Calculated properties

[r2SCAN meta-GGA] NiCo₆Fe [Amm2]: iron site moment = 2.91 μ_B, nickel site moment = 0.72 μ_B